Simulation summary

With PET-OMAD-S (machine-learned potential), we obtain for a (1 1 0) slab of thortveitite (scandium disilicate) (10.1 Å thick layer) a surface energy σ of 0.94 J m-2.

Calculations on a neutral In vacancy in InGaZnO4 (space group R3m) (28-atom cell) with DFT (PBE) yield a net μ_spin per cell of 3 μ_B and a largest local spin magnetic moment μ_spin of 0.305 μ_B.

Calculations on ordered Zr₀.₅Ti₀.₅(101̄0) (space group P3̄m1) (10.5 Å thick layer) with EAM (force field) yield a surface energy σ of 1.31 J m-2.

Calculations on Co_Ni (site 1 of 2) in Ni₂PtTiSi₄ (space group Pm) (1 of 8 replaced) with MACE-MPA-0 (machine-learned potential) (remark: doubtful: it relaxed to a cell whose proportions differ from the given one's by over 8%) yield a substitution energy E_sub of -0.01 eV.

Calculations on FeCo2NiPd4 (space group Pm) with DFT (PBEsol) yield a magnetic moment per atom of 1.06 μB/atom.

With DFT (PBEsol), we obtain for SnPdAg₂(112̄0) (space group P3m1) (7.7 Å thick layer) a surface energy σ of 0.80 J m-2.

Calculations on L10 PdNi with DFT (PBE) yield a longitudinal wave speed c_L in a polycrystal of 5.090 km s⁻¹, an isotropic aggregate V_S of 2.579 km s⁻¹ and a Debye temperature from elastic constants of 363.9 K.

Calculations on neutral Vac_N (next to 1 Al, 2 In and 1 Sc) in Al₂InScN₄ (space group Pm) (32-atom host supercell, chemical potentials taken from the elemental phases) with PET-OMat-S (machine-learned potential) yield an E_f of 1.80 eV.

With DFT-LDA, we obtain for ordered In₀.₅Ga₀.₅Bi(0 0 1) (space group P4̄m2) (19.0 Å thick layer) a computed energy gap of 0.00 eV.

Calculations on CdZnC₂O₆ (space group R3̄) with GW (G₀W₀@PBE) yield a computed energy gap of 5.51 eV.

Calculations on Al₈Co₂PtNi (space group P422) with DFT (PBE) yield a ρ of 5.516 g/cm^3, a mean nearest-neighbour distance of 2.468 Å, a unit cell dimension a of 5.853 Å, a lattice constant c of 5.163 Å, a mean interatomic distance between platinum and its 10 nearest neighbouring atoms of 2.564 Å and a mean interatomic distance between nickel and its 10 nearest neighbouring atoms of 2.476 Å.

Calculations on neutral C_N in Zr₂CN (space group P4/mmm) (32 atoms per supercell) with DFT (PBEsol) yield a D(E) averaged from about 0.4 eV below to about 0.4 eV above E_F of 0.220 states/eV per atom.